DFT results

Ni₇Sb₂Sn (I4/mmm) / r²SCAN / imaginary part of the interband dielectric function at 0.5 eV: 113 / imaginary part of the interband dielectric function at 0.75 eV: 85 / imaginary part of the interband dielectric function at 1 eV: 48 / imaginary part of the interband dielectric function at 1.25 eV: 34 / imaginary part of the interband dielectric function at 1.5 eV: 28 / imaginary part of the interband dielectric function at 2 eV: 15
CaMg₁₄Si (Amm2) / r²SCAN / imaginary part of the interband dielectric function at 3 eV: 4.3 / imaginary part of the interband dielectric function at 5 eV: 1.1
TiMo2Cr (F-43m) / r²SCAN / imaginary part of the interband dielectric function at 3 eV: 26 / imaginary part of the interband dielectric function at 5 eV: 15
Al₇CuLa₂ (P4̄m2) / r²SCAN / imaginary part of the interband dielectric function at 0.5 eV: 78 / imaginary part of the interband dielectric function at 0.75 eV: 55 / imaginary part of the interband dielectric function at 1 eV: 42 / imaginary part of the interband dielectric function at 1.25 eV: 40 / imaginary part of the interband dielectric function at 1.5 eV: 34 / imaginary part of the interband dielectric function at 2 eV: 29
Ir2InSi2 (I4/mmm) / r²SCAN / imaginary part of the interband dielectric function at 3 eV: 12 / imaginary part of the interband dielectric function at 5 eV: 10
Ni₂PdPt (Cmmm) / r²SCAN / imaginary part of the interband dielectric function at 0.5 eV: 123 / imaginary part of the interband dielectric function at 0.75 eV: 60 / imaginary part of the interband dielectric function at 1 eV: 42 / imaginary part of the interband dielectric function at 1.25 eV: 34 / imaginary part of the interband dielectric function at 1.5 eV: 30 / imaginary part of the interband dielectric function at 2 eV: 20
BaGe₂Pt₂ (C2/m) / r²SCAN / imaginary part of the interband dielectric function at 3 eV: 10 / imaginary part of the interband dielectric function at 5 eV: 6.2
CaGe₂Ni (Cmcm) / r²SCAN / imaginary part of the interband dielectric function at 3 eV: 11 / imaginary part of the interband dielectric function at 5 eV: 7.6
La3Rh2(CN)2N (I4/mmm) / r²SCAN / imaginary part of the interband dielectric function at 3 eV: 11 / imaginary part of the interband dielectric function at 5 eV: 7.4
AsPdTm (Pnma) / r²SCAN / imaginary part of the interband dielectric function at 0.5 eV: 6.8 / imaginary part of the interband dielectric function at 0.75 eV: 5.1 / imaginary part of the interband dielectric function at 1 eV: 12 / imaginary part of the interband dielectric function at 1.25 eV: 12 / imaginary part of the interband dielectric function at 1.5 eV: 12 / imaginary part of the interband dielectric function at 2 eV: 18
Pd₂Si (R3̄m) / r²SCAN / imaginary part of the interband dielectric function at 3 eV: 8.4 / imaginary part of the interband dielectric function at 5 eV: 7.4
ZrRhAu2 (I4/mmm) / r²SCAN / imaginary part of the interband dielectric function at 3 eV: 39 / imaginary part of the interband dielectric function at 5 eV: 8.0
Ca₅In₆Y (Immm) / r²SCAN / imaginary part of the interband dielectric function at 0.5 eV: 37 / imaginary part of the interband dielectric function at 0.75 eV: 22 / imaginary part of the interband dielectric function at 1 eV: 16 / imaginary part of the interband dielectric function at 1.25 eV: 15 / imaginary part of the interband dielectric function at 1.5 eV: 19 / imaginary part of the interband dielectric function at 2 eV: 19
Mo₆Nb₂TaW₃ (Immm) / r²SCAN / imaginary part of the interband dielectric function at 3 eV: 23 / imaginary part of the interband dielectric function at 5 eV: 22
MgPd₄Pt₃ (C2/m) / r²SCAN / imaginary part of the interband dielectric function at 3 eV: 12 / imaginary part of the interband dielectric function at 5 eV: 4.7
La3Ag4Si4 (Immm) / r²SCAN / imaginary part of the interband dielectric function at 0.5 eV: 42 / imaginary part of the interband dielectric function at 0.75 eV: 37 / imaginary part of the interband dielectric function at 1 eV: 24 / imaginary part of the interband dielectric function at 1.25 eV: 20 / imaginary part of the interband dielectric function at 1.5 eV: 14 / imaginary part of the interband dielectric function at 2 eV: 16
Hf2PdPt5 (Pbam) / r²SCAN / imaginary part of the interband dielectric function at 0.5 eV: 0.23 / imaginary part of the interband dielectric function at 0.75 eV: 0.55 / imaginary part of the interband dielectric function at 1 eV: 3.4 / imaginary part of the interband dielectric function at 1.25 eV: 13 / imaginary part of the interband dielectric function at 1.5 eV: 21 / imaginary part of the interband dielectric function at 2 eV: 41
TmPd2Si (Pnma) / r²SCAN / imaginary part of the interband dielectric function at 3 eV: 11 / imaginary part of the interband dielectric function at 5 eV: 6.9
Sc2Rh4ZnAl (P4/mmm) / r²SCAN / imaginary part of the interband dielectric function at 0.5 eV: 66 / imaginary part of the interband dielectric function at 0.75 eV: 30 / imaginary part of the interband dielectric function at 1 eV: 28 / imaginary part of the interband dielectric function at 1.25 eV: 34 / imaginary part of the interband dielectric function at 1.5 eV: 28 / imaginary part of the interband dielectric function at 2 eV: 16
InMg₂Pt₂ (P4/mbm) / r²SCAN / imaginary part of the interband dielectric function at 0.5 eV: 69 / imaginary part of the interband dielectric function at 0.75 eV: 72 / imaginary part of the interband dielectric function at 1 eV: 68 / imaginary part of the interband dielectric function at 1.25 eV: 45 / imaginary part of the interband dielectric function at 1.5 eV: 29 / imaginary part of the interband dielectric function at 2 eV: 15
AuCa₅Cu₂ (I4/mcm) / r²SCAN / imaginary part of the interband dielectric function at 0.5 eV: 60 / imaginary part of the interband dielectric function at 0.75 eV: 52 / imaginary part of the interband dielectric function at 1 eV: 41 / imaginary part of the interband dielectric function at 1.25 eV: 24 / imaginary part of the interband dielectric function at 1.5 eV: 16 / imaginary part of the interband dielectric function at 2 eV: 8.5
Cu₄Sn₁₂Sr (Im3̄) / r²SCAN / imaginary part of the interband dielectric function at 0.5 eV: 97 / imaginary part of the interband dielectric function at 0.75 eV: 86 / imaginary part of the interband dielectric function at 1 eV: 72 / imaginary part of the interband dielectric function at 1.25 eV: 64 / imaginary part of the interband dielectric function at 1.5 eV: 53 / imaginary part of the interband dielectric function at 2 eV: 25
AgInSc₂ (Fm3̄m) / r²SCAN / imaginary part of the interband dielectric function at 0.5 eV: 79 / imaginary part of the interband dielectric function at 0.75 eV: 22 / imaginary part of the interband dielectric function at 1 eV: 20 / imaginary part of the interband dielectric function at 1.25 eV: 19 / imaginary part of the interband dielectric function at 1.5 eV: 17 / imaginary part of the interband dielectric function at 2 eV: 15
Au₂PtSn₃ (R3̄c) / r²SCAN / imaginary part of the interband dielectric function at 0.5 eV: 55 / imaginary part of the interband dielectric function at 0.75 eV: 48 / imaginary part of the interband dielectric function at 1 eV: 46 / imaginary part of the interband dielectric function at 1.25 eV: 39 / imaginary part of the interband dielectric function at 1.5 eV: 32 / imaginary part of the interband dielectric function at 2 eV: 25